Simulation summary

formula; space group; functional; remark; formation energy per atom [eV/atom]
PdPtTe3S; P3m1, trigonal; rVV10; -; -0.3
TaCsP2O8; C2/m, monoclinic; DFT-LDA; doubtful: it includes the strain energy of another functional's geometry; -2.8
intermetallic BaIrCu; C2/m, monoclinic; HSE06 hybrid DFT; doubtful: it includes the strain energy of another functional's geometry; -0.1
MnFe5PdNi3; P4mm; WC; doubtful: it includes the strain energy of another functional's geometry; 0.1
BaSrBi4S12; C2/m; GGA-PBEsol; -; -0.3
SnPb4Se4Te; Cm, monoclinic; r2SCAN meta-GGA; -; -0.6
strontium platinum zinc germanide Sr2Pt3ZnGe4; P-4m2, tetragonal; PET-MAD-S 1.6 (machine-learned potential); -; -0.8
ZnMg3Si4N8; P1, triclinic; r2SCAN meta-GGA; -; -1.2